Task: estimate the r²SCAN + spin-orbit coupling result for Cu4HfTe4 (I-42m) (remark: The undoped crystal's own electrons and holes change the coefficient by 10 μV/K or more up to 10¹⁸ per cm³ at 900 K, and the second set's often at heavier doping and lower temperature too. Those values hang on the gap, and on giving electrons and holes the same relaxation time. r2SCAN usually makes a gap too narrow. HSE06 gives these bands a gap of 1.88 eV).
Answer: ni(900 K) 7.4e+16 cm^-3